DFT results

C on Zn's site in amorphous InGaZnO4 (mean over sites, Fermi level at the valence band's top, against graphite and hcp Zn) was studied in r²SCAN (remark: the same calculation in HSE06 failed its lab check; a learned potential made the glass), where its formation energy (charge +2) equals -1.09 eV and its formation energy (charge 0) equals 3.26 eV.
Within r²SCAN, Fe in an interstitial position in glassy Si2N2O (mean over sites, Fermi level at the valence band's top, against bcc Fe) (remark: the same calculation in HSE06 failed its lab check in oxides; a learned potential made the glass) is found to have a formation energy (charge +2) of 0.20 eV, a formation energy (charge +1) of 0.97 eV and a formation energy (charge 0) of 2.72 eV.